Simulation summary

β-Si3N4, Si-site Sc (Sc_Si), charge state -1, free-carrier scattering neglected, defect concentration 1 × 10²⁰ cm⁻³, directionally averaged
functional: PBEsol (partly with r2SCAN force constants) + T-matrix and Boltzmann transport
remark: the same calculation in r2SCAN missed its lab check on dopants that give free carriers; the defect's scattering is probably a little low; this method makes the pure crystal's conductivity far too high
phonon thermal conductivity at 300 K with defect-induced force-constant changes but no mass difference: 75.0 W/m·K

gaseous RuH2(CO)2, name: dicarbonyldihydridoruthenium
functional: CCSD(T)//ωB97X-D3(BJ)
remark: not checked against measurements
vertical IP: 8.72 eV
ionization energy (adiabatic, cation rearranged): 8.26 eV
vertical electron affinity EA_v: 0.87 eV
AEA: 1.47 eV
vertical detachment energy of the anion: 3.59 eV

a 2-atom Ta cluster on α-cristobalite SiO2(101) with 4.9 single silanols per nm², unreacted with the surface
functional: HSE06+D3(BJ)//r2SCAN+rVV10
remark: the same calculation in r2SCAN+rVV10 missed its lab check; may include a change of the surface itself; rests on an intact structure that is metastable against reacting with the surface
energy of the heaped or upright form less the flat-lying form: 0.50 eV

Si2H6(a) + Br(a) → SiH3SiH2(a) + HBr(a) on NbSi2(10-12) (Si-terminated)
functional: RPBE//rev-vdW-DF2
activation barrier from reactants adsorbed at infinite separation: 1.45 eV

clean monoclinic HfO2(-111) surface, etch step CH3F(g) → CH3 (on 1 O) + F (on 1 Hf) (CH3F breaking its C-F bond), 1.31 nm² supercell
functional: r2SCAN+rVV10
remark: not checked against measurements
adsorption energy before reaction (negative if bound): -0.79 eV
reaction energy from the separated reactants to the product: -2.07 eV

gas-phase reaction RuOF2 → RuOF + F
functional: a collision-limit estimate on PBE0-D3(BJ) with Lindemann falloff
remark: not checked against measurements; a ground state's spin is unsure
log10 of the upper limit to the rate constant in s⁻¹ at 300 °C in 100 Pa of N2: -23.8

gas-phase dissociation SnMe3(CH2SiMe3) → SnMe3 + CH2SiMe3
functional: PBE0-D3(BJ)//ωB97X-D3(BJ)
remark: not checked against measurements
bond dissociation energy at 0 K: 2.94 eV

H-passivated Si(111), reaction GeH4(g) + H* → GeH3* + H2(g) (exchange with a surface group; the molecule's Ge atom gives one of its own H atoms to the leaving group, and takes the surface's) at a surface Si atom, 1.15 nm² supercell
functional: r2SCAN+rVV10
remark: not checked against measurements; the saddle covers only part of the step
activation barrier from the adsorbed state: 2.08 eV
ΔE‡ measured from the infinitely separated reactants: 1.95 eV
activation energy of the reverse reaction starting from the adsorbed products: 2.30 eV
energetic span of the reaction path, desorption included (largest rise from any state to a later one): 2.08 eV

surface reaction SiH(ads) → H(ads) + Si(ads) on Mo(110)
functional: rev-vdW-DF2
r(Si···H) of the scissile bond in the transition structure: 2.07 Å
transition-state imaginary-mode wavenumber with immobile slab atoms, sign dropped: 473 1/cm
net Bader charge on the adsorbate in the activated complex: -0.45 e
zero-point energy correction to the forward activation energy: -0.07 eV

anatase TiO2 (space group I41/amd), Al on Ti's site next to a vacancy of O, in its lowest form at each charge
functional: HSE06
remark: not checked against measurements
E(2+/1+) - E_VBM: 0.62 eV
shift per unit pressure of the (+2/+1) defect level measured from the valence band edge, ET − EV: -14 meV/GPa
pressure dependence of the (+2/+1) level depth below EC, d(EC − ET)/dP: 13 meV/GPa

hydrogen interstitial defect in a-In-Zn-O, In/Zn = 1/1, mean value over samples
functional: r2SCAN
remark: a learned potential made the glass; not checked against measurements; the RPA puts such levels lower in energy; some of its traps are shallow in r2SCAN, and may ionise in a larger cell
depth of the thermodynamic transition level ε(+1/-1) below the CBM, using the most stable site for each charge: -0.93 eV

O-site F dopant in a-InGaZnO4 (270 K/ps quench), on the oxygen site formerly bound to gallium at 1.83 Å, zinc at 2.02 Å and indium at 2.14 and 2.21 Å
functional: r2SCAN
remark: a learned potential made the glass; not checked against measurements; one site in one model
ΔE for filling V_O with ½F2 (q = 0 → +1, EF = E_CBM, negative if favorable): -4.64 eV
ΔE for filling V_O with ½F2 (q = +2 → +1, EF = E_CBM, negative if favorable): -4.45 eV

a shorted capacitor of tetragonal (P4mm) PbTiO3 (001) between Co-ended CoAl(001) electrodes, 17 cation planes thick, ending in TiO2, CsCl-type CoAl strained to fit the film, abrupt single-domain model
functional: PBEsol with a finer k-mesh on r2SCAN+rVV10 geometries
remark: the same calculation in HSE06 missed its lab check; carriers spilled into the film in r2SCAN+rVV10, so barriers and fields reflect a pinned band edge, not the interface
EC − EF at the interface that the polarisation points away from: 0.69 eV
EC − EF at the interface that the polarisation points towards: -0.21 eV
Φp (P pointing away from the interface): 0.96 eV
hole SBH at the interface on the head side of the polarization vector: 1.86 eV

amorphous oxide with a metal composition of In:Ga:Zn = 10:1:1, In atom (bonded to 6 O at 2.09 to 2.47 Å), sample 2, generated by quenching, no defect introduced
functional: r2SCAN
remark: such values missed their lab check, which had only other elements; a learned potential made the glass
¹¹⁵In nuclear quadrupole coupling constant (C_Q): -182 MHz
EFG tensor asymmetry: 0.75

reaction Ru(Me-amd)* → Ru(CH3NC(CH3)NCH2)* + H* on Al-terminated RuAl(100), Me-amd: N,N'-dimethylacetamidinate
functional: RPBE//rev-vdW-DF2
remark: this method puts whole depositions too far uphill
energy of reaction with all species adsorbed separately: -0.63 eV

non-crystalline MgSiO3, reaction Si-O + NH3 → Si-NH2 + H-O of one molecule with one Si-O bond, at one 1.56 Å bond picked for a low transition state and for a low product, with the attacked Si bonded to 4 O, and the leaving O to 1 Si and 1 Mg at an angle of 135° to the bond
functional: r2SCAN+rVV10
remark: barely checked against measurements; a learned potential made the glass; other bonds change too; probably about 0.2 eV too low, to judge by coupled cluster on molecules; the search is unsure in glasses with a metal; includes the molecule's move from another atom, where it may react more easily; the attacked bond doesn't fully break; a higher saddle may lie on the way
activation barrier ΔE‡ referenced to the molecule's most stable precursor state at the bond: 1.49 eV